{"compound": "InAsSe3", "space_group": "#166", "method": "r²SCAN+rVV10", "magnetic moment per atom [μB per atom]": 0.00}
{"compound": "Ti2RuO6", "space_group": "Pmn21", "method": "r2SCAN", "largest atomic magnetic moment [Bohr magnetons]": 1.04, "spontaneous magnetization [T]": 0.00, "unsigned degree of spin polarisation at EF [%]": 0.00}